First-principles data

HSE06 predicts that potassium chromium oxide (K<sub>3</sub>CrO<sub>4</sub>) [Fmm2] has an elastic modulus E at the HSE06 level of 40 GPa, a shear modulus calculated with the HSE06 hybrid functional of 16 GPa and a K of 30.8 GPa. r2SCAN gives Sr2Mn2O5 [Pbam] an E<sub>f</sub> of -2.6 eV/atom.